Computed values

r2SCAN+rVV10 run on clean molybdenum (110) surface, reaction MoOCl4 → MoOCl3* + Cl* at a full inhibitor layer of ethanol (bound by EtOH → C2H5O* + ½ H2; 5.9 per nm²), less one molecule per cell,, surface cell area 1.54 nm² (remark: not checked against measurements; other bonds change too; the inhibitors move aside, over an unknown barrier; the reference layer relaxed to a lower form) finished: reaction energy before product desorption, relative to the separated reactants = -4.96 eV
rev-vdW-DF2 run on reaction RuCp(CO)* → Ru(CO)* + (Cp)* on Ru(0001) (remark: this method puts whole depositions too far uphill) finished: Δ_rE for separately adsorbed species = 0.11 eV
r2SCAN+rVV10 run on a-Si3N4 with an areal density of 4.3 per nm² for NH2 and 4.3 per nm² for NH, reaction N-H* + benzaldehyde → N-(benzaldehyde·H)*, surface cell area 1.16 nm² (remark: not checked against measurements; its edge-sharing tetrahedra may be unusually reactive; one patch of a glass that a learned potential made; the slab has a lower form) finished: reaction energy before product desorption, relative to the separated reactants = -1.02 eV
optB88-vdW//r2SCAN+rVV10 run on amorphous SiO2 with 4.1 OH per 100 Å² of surface, reaction C5H9O2* + H* → tBuCOOH at a full inhibitor layer of pivalic acid (bound by tBuCOOH + OH* → C5H9O2* + H2O; 2.8 per nm²), surface cell area 1.45 nm² (remark: r2SCAN+rVV10 missed its lab check on layers' densities and losses; one patch of a glass that a learned potential made; the slab has a lower form) finished: energy of reaction to the adsorbed products = 1.01 eV, reaction energy to the separated products = 2.00 eV, product desorption energy = 0.99 eV
RPBE//r2SCAN+rVV10 run on pristine TiC(100), reaction SiMe3(NMe2) → SiMe3* + NMe2* (SiMe3(NMe2) = (dimethylamino)trimethylsilane), surface cell area 1.21 nm² (remark: not checked against measurements) finished: reaction energy before product desorption, relative to the separated reactants, with the surface annealed = 1.13 eV
HSE06-D3(BJ)//r2SCAN+rVV10 run on amorphous HfO2 with 6.7 OH per nm², reaction O-H* + Ru(PhEt)(Et-chd) → O-Ru(PhEt)(Et-chd·H)* (Ru(PhEt)(Et-chd) = (1-ethyl-1,4-cyclohexadiene)(ethylbenzene)ruthenium), 1.19 nm² cell (remark: not checked against measurements; a structure isn't fully relaxed; one patch of a glass that a learned potential made) finished: reaction energy before product desorption, relative to the separated reactants = -0.92 eV
optB88-vdW//rev-vdW-DF2 run on CH3CH_ad → CH2CH_ad + H_ad on δ-Ni2Si (100) (Ni-terminated, axes b < a < c) (remark: not checked against measurements) finished: Δ_rE for separately adsorbed species = 0.06 eV
optB88-vdW//rev-vdW-DF2 run on decomposition of surface-bound H2 to 2 surface-bound hydrogen atoms on Ir(111) already carrying 15.5 Zn per nm², supercell area of 1.03 nm² (remark: not checked against measurements) finished: Δ_rE for separately adsorbed species = 0.93 eV
RPBE//rev-vdW-DF2 run on SiHCl* → SiCl* + H* on Co(0001) (remark: not checked against measurements) finished: Δ_rE for separately adsorbed species = -0.67 eV
RPBE//rev-vdW-DF2 run on reaction Ni(CH3CH(CH3)NC(CH2)NCH(CH3)CH3)(iPr-amd)* → Ni(iPr-amd)* + CH3CH(CH3)NC(CH2)NCH(CH3)CH3* on Si-terminated NiSi2(111), iPr-amd: N,N'-diisopropylacetamidinate (remark: this method puts whole depositions too far uphill) finished: Δ_rE for separately adsorbed species = -2.03 eV
ωB97M-V//r2SCAN+rVV10 run on Si(111) with every top Si atom bearing a single H, etch step (*Si)SiHF2 → *SiH + SiF2(g) (SiF2 leaving), 1.15 nm² supercell (remark: not checked against measurements) finished: energy change of the surface reaction up to the adsorbed products, without desorption = 1.35 eV
r2SCAN+rVV10//rev-vdW-DF2 run on N loss from TiNCl2* to give TiCl2* and N* on N/Ti-terminated TiN(100) (remark: this method puts whole depositions too far uphill) finished: Δ_rE for separately adsorbed species = 2.85 eV
optB88-vdW//rev-vdW-DF2 run on adsorbed NH3 + adsorbed Cl → adsorbed NH2 + adsorbed HCl on Al-terminated Al3Ti(110) (remark: not checked against measurements) finished: Δ_rE for separately adsorbed species = 0.93 eV
optB88-vdW//rev-vdW-DF2 run on the reaction CHCHCCO* → C2H2* + CCO* on Cu(111) (remark: not checked against measurements) finished: Δ_rE for separately adsorbed species = 0.26 eV
optB88-vdW//rev-vdW-DF2 run on the reaction CHCO* → CHC* + O* on Rh(111) precovered with 6.0 CH3C per nm², 1.01 nm² cell (remark: not checked against measurements) finished: Δ_rE for separately adsorbed species = 0.99 eV
rev-vdW-DF2 run on surface step RhF6* + AlH3* → RhF5* + AlH3F* on the Al/Rh-terminated (110) face of RhAl (remark: this method puts whole depositions too far uphill) finished: Δ_rE for separately adsorbed species = -4.31 eV